First-principles data

Compound, Symmetry, System, Theory, Heat of formation [eV per atom]
Mg3Rh4As, I4/mmm, -, r²SCAN, -0.59
CaZrP2 (calcium zirconium phosphide), "R-3m, rhombohedral", -, HSE06, -1.42
NaBi4Cu3W8O32, P-1, -, HSE06, -1.77
Tc3Fe2Si3, P63/mcm, -, r²SCAN, -0.46
Hf-Co-Ag compound Hf4CoAg, "P4/mmm, tetragonal", -, PBEsol, -0.19
Pr3Pd4Ge4 (praseodymium palladium germanide), "Immm, orthorhombic", -, r²SCAN, -0.90
CuAu-I ordered In0.5Ga0.5As, "P-4m2, tetragonal", -, r²SCAN+rVV10, -0.38
BaCu2Ge (barium copper germanide), "Pmmn, orthorhombic", -, r²SCAN, -0.30
TiV4W, C2/m, no spin, r²SCAN, 0.02
InSi6Te8, "R-3, rhombohedral", -, r²SCAN+rVV10, 0.10
ScSe2S, P21/m, -, r²SCAN+rVV10, -1.18
CaNiO2, R-3m, -, r²SCAN+U, -2.21
KBiGeS4, "P2_1/c, monoclinic", -, r²SCAN, -0.75
CuAlTeSe, "I2_12_12_1, orthorhombic", -, r²SCAN, -0.56
BaGdCl5, C2/c, -, r²SCAN, -2.76
Sc-Rh-In compound Sc4RhIn3, "P4/mmm, tetragonal", -, revTPSS, -0.62